Simulation summary

compound, symmetry, case, functional, remark, conduction-band effective mass [m_e], expt.
BaMg2Hg3O6, C2/m, -, HSE, doubtful, 0.66, -
HfZr₂Pt₄Bi₄, Ama2, -, GGA-PBEsol, doubtful: the gap is so narrow that the bands may be inverted, 0.22, -
PoSe₂, R3̄m, -, TASK, -, 0.14, -
Sb₂S₂Se, R3m, -, r2SCAN+D3(BJ), -, 0.26, -
CuAlF₄, P4̄3m, -, GGA-PBEsol, -, 0.52, -
Sn₂BiNbO₆, R3, -, rev-vdW-DF2, -, 1.21, -
orthorhombic perovskite PbZrO₃, Pbam, +2% biaxial strain in the (001) plane, r2SCAN+rVV10, -, 0.38, -
beta-GaS, P6₃/mmc, -1.5% uniaxial strain along [11-20], HSE06+D3, -, 0.50, -
PbS, P6₃mc, -, rev-vdW-DF2, doubtful: the gap is so narrow that the bands may be inverted, 0.15, PbS (Fm-3m): electron mass = 0.1 m_e
Sc₂AsSbO₈, Cmmm, -, GGA-PBEsol, -, 0.33, -
Zr2Pt2GaBi, I-42d, "+2% biaxial strain in the (110) plane, other dimensions held", r2SCAN+D3(BJ)-ATM, -, 0.83, -
Si₂H₁₂B₂N₂, P2₁/c, -, HSE, -, 0.89, -
C₇H₆FN₃O₄S₂, P1, -, rVV10, doubtful: the cell isn't fully relaxed, 5.45, -
Al₂GeSe, I4̄2d, -0.8% biaxial strain in the (001) plane, MS1, -, 0.35, -
Zr₂PtNiSi₂, R3m, -, DFT-LDA, -, 1.48, -
Hg₃GeO₄, P1, -1.5% biaxial strain in the (100) plane, DFT-LDA, -, 0.57, -
RbKSnCl6, I-4, -, LAK, -, 0.55, -
BP, P63/mmc, -1.5% biaxial strain in the (0001) plane, HLE17, doubtful, 0.31, "unstrained BP (zincblende, F-43m): electron mass = 0.67 m_e (300 K)"
Sn₄H₆Cl₁₀Si₄, P1̄, -, GLLB-SC, -, 1.98, -
Rb₂SeI₆, Fm3̄m, -, r²SCAN, -, 0.25, -
Pb3P2Se6, P-3, +2% uniaxial strain along [1-100], GGA-PBEsol, -, 0.35, -
Mg₂Pb₃Se₃S₂, Imm2, "+1.5% uniaxial strain along [100], other dimensions held", GGA-PBEsol, -, 0.23, -
Fr₃KBr₄, Cmmm, +1.5% uniaxial strain along [010], GGA-PBEsol, -, 0.34, -
SrCaCr₂O₈, I4̄m2, -, SCAN+rVV10, -, 1.41, -